Calculated properties

compound & symmetry & case & functional & remark & result \\
\hline
hexagonal WC & P-6m2, #187 & WC-type phase, preloaded to 2 GPa in hydrostatic tension, then stretched along [0001], other stresses kept at their preload values, stress and strain measured from the preloaded state & DFT-PBEsol & - & true tensile stress at 1% strain 8.81 GPa; true tensile stress at 2.5% strain 21.2 GPa; true tensile stress at 5% strain 39.7 GPa; true tensile stress at 7.5% strain 55.4 GPa; true tensile stress at 10% strain 69.0 GPa \\
the reaction AlHCl* → AlH* + Cl* on Al/Cu-terminated η2-CuAl(001) (axes b < c < a) & - & - & rev-vdW-DF2 & this method puts whole depositions too far uphill & reaction energy with each species adsorbed separately -0.11 eV \\
the reaction Hf(NH2)F2* → Hf(NH2)F* + F* on Hf/N-terminated HfN(100) & - & - & harmonic transition-state theory on optB88-vdW//rev-vdW-DF2 & the same calculation in rev-vdW-DF2 missed its lab check on barriers & log10 of the forward rate constant in s⁻¹ at 200 °C 3.1; log10 of the forward rate constant in s⁻¹ at 300 °C 4.7; log10 of the forward rate constant in s⁻¹ at 400 °C 5.8; log10 of the reverse reaction rate per site in s⁻¹ at unit coverages and 300 °C 5.8 \\
diamond(111), with one H on each top C atom & - & etch step (*C)2CH2 → the surface without it + CH2(g) (CH2 leaving; once the site has reacted with 1 H2), 0.88 nm² cell & RPBE//r2SCAN+rVV10 & r2SCAN+rVV10 missed its lab check on barriers; a spin crossing wasn't calculated; the path was followed in a higher electronic state & Ea 3.71 eV; E(TS) − E(adsorbed products) 0.49 eV; overall barrier height (greatest energy of any state above any preceding one, desorption steps included) 3.71 eV \\
SiO2 (amorphous, surface OH: 4.1 nm⁻²) & - & band of the Si-O stretch of OH bonded to Si (the lower in wavenumber of 2 such; one mode per cell) at the reacting site before the step O-H* + O-Si(nPr)Cl2* → (O)2Si(nPr)Cl* + HCl (earlier: Si(nPr)Cl3 binds at O-H and loses Cl as HCl), cell area 1.5 nm² & rev-vdW-DF2 & such values missed their lab check in r2SCAN+rVV10; one small patch, and a learned potential made the glass & harmonic frequency 903 cm-1 \\
polar o-phase (Pca21) Hf0.5Zr0.5O2 (111) film with 6 layers of metal ions and vacuum on both sides & - & polar axis c, Hf and Zr in alternate planes, with 1 × (OH⁻ added on the positive face and H⁺ added on the negative face), doped with 2 La for Hf and 1 O vacancy per 45 Å² cell, dopants in the outermost cation layer at the polarization's positive face & r2SCAN+rVV10 & not checked against measurements; sensitive to the arrangement of H & dopant-induced shift in the vacuum-level step ΔE_vac (P+ surface minus P− surface) -1.31 eV \\
reaction Ru(cyclo[C(CH(CH3)2)CHCHC(CH2)CHCH])(chd)* → Ru(chd)* + cyclo[C(CH(CH3)2)CHCHC(CH2)CHCH]* on Ru(0001) & - & chd: 1,3-cyclohexadiene & harmonic transition-state theory on RPBE//rev-vdW-DF2 & an adsorbate's ring lies on the surface, and has nearly left its metal & log10 of the forward rate constant in s⁻¹ at 200 °C 8.2; log10 of the forward rate constant in s⁻¹ at 300 °C 9.0; log10 of the forward rate constant in s⁻¹ at 400 °C 9.6 \\
4H-SiC(0001) with a monolayer of OH (one on each top Si site) & - & C atom (bonded to 3 H and Al; one of 3 alike) of intact adsorbed AlMe3, 1.02 nm⁻² coverage & r2SCAN on r2SCAN+rVV10 geometries & an idealized termination & atoms-in-molecules (AIM) charge on C in the ground state -0.67 e; final-state Bader charge of C, including the core-hole charge -1.34 e; gain in QTAIM electron population of the adsorbate due to the core hole (exaggerates the charge transfer) 0.07; spread of the C 1s initial-state shifts across like atoms (highest minus lowest) 0.35 eV \\
otherwise clean Ge(001)-2×1, strained by −1.5% in its plane & - & reaction GeH3* → GeH2* + H* (decomposition of an adsorbed fragment; the group's H moves to a surface Ge atom that is three or more bonds from its site) at the two atoms of one dimer (Ge-GeH3 and Ge-H), 2.48 nm² cell & transition-state theory on r2SCAN+rVV10 & this method missed its lab check on barriers; a lower path may exist & log10(k/s⁻¹) at 300 °C 1.9; log10(k/s⁻¹) at 400 °C 3.5; log10(k/s⁻¹) at 500 °C 4.7 \\
solution-phase equilibrium [TaO(H3SiO4)(OH)3(H2O)]⁻ ⇄ [TaO(H2SiO4)(OH)3(H2O)]²⁻ + H⁺ (solvent: water) & - & ligand, in any protonation state: silicate & PBE0-D3(BJ)/SMD//B3LYP-D4 with 12 explicit outer waters & the same calculation in ωB97M-V/SMD missed its lab check; the method's mean absolute error on like measurements is 2.2 log units & dissociation constant (pKa, 25 °C) 7.8 \\
hexagonal La2O3 & P-3m1 & N on O's site next to Si on La's site, charge +1, spin 1/2, on the O site with 6 La at a mean 2.73 Å, about Cs symmetry, nucleus: La with 6 O at 2.37 to 2.68 Å and 1 N at 2.69 Å, 2.69 Å from the atom with the most spin, mean of 2 alike & DD-PBE0 on HSE06 geometries & this charge is never the stable one; the isotropic part lacks core polarization & A_iso(¹³⁹La) -16.0 MHz; anisotropic ¹³⁹La hyperfine coupling constant b (A∥ = a + 2b) 3.09 MHz \\
orthorhombic Si2CN4 & Aea2, #41 & interstitial nickel atom (Ni_i) & DFT (r2SCAN) & - & shortest Ni–N separation, defect charge +2 2.08 Å; shortest Ni–N separation, defect charge +1 2.06 Å; shortest Ni–N separation, defect charge 0 1.90 Å; shortest Ni–C separation, defect charge -1 1.82 Å; shortest Ni–C separation, defect charge -2 1.87 Å; shortest Ni–C separation, defect charge -3 1.81 Å \\